compound; symmetry; method; Curie temperature TC from atomistic spin MC [K]; lab value
lanthanum nickel manganite; Fm-3m, cubic; UppASD; 494; La2NiMnO6 (double perovskite): Curie temperature 275 K